Calculated properties

Compound, Symmetry, Functional, Remark, ΔH_mix relative to NiCu6Zn (P4/mmm) and NiAg6Zn (P4/mmm) [meV/atom]
NiCu4Ag2Zn, P4/mmm, LDA, doubtful: it includes the strain energy of another functional's geometry, 68.88